First-principles data

Zr in place of one Ru atom 4.2 Å below the Al/Ru-terminated RuAl(110) surface by rev-vdW-DF2 → Zr height above the topmost atoms of the clean surface -4.11 Å, shift of Zr from its lattice site 0.11 Å, nearest-neighbor Zr–Al distance 2.76 Å, nearest-neighbor Zr–Ru distance 2.79 Å, net Bader charge of Zr 1.12 e, Δr_max (host atoms) 0.31 Å
Pt(111) with one top-layer Pt atom replaced by Zr by rev-vdW-DF2 → Zr height above the topmost atoms of the clean surface 0.06 Å, shift of Zr from its lattice site 0.06 Å, nearest-neighbor Zr–Pt distance 2.79 Å, net Bader charge of Zr 1.78 e, Δr_max (host atoms) 0.07 Å
Rh(110) slab with a single Zr-for-Rh substitution at 4.0 Å depth by rev-vdW-DF2 → Zr height above the topmost atoms of the clean surface -3.85 Å, shift of Zr from its lattice site 0.10 Å, nearest-neighbor Zr–Rh distance 2.69 Å, net Bader charge of Zr 1.58 e, Δr_max (host atoms) 0.12 Å